LAK on r2SCAN geometries gives germanium (space group Fd-3m) substitutionally doped with aluminum to 3.4×10²⁰ atoms/cm³ (0.781 atomic percent) (periodic array of neutral dopants, at the undoped r2SCAN lattice, no spin-orbit coupling, conduction band edge taken at L) (remark: not checked against measurements) a calculated energy gap of the pure host crystal of 0.754 eV.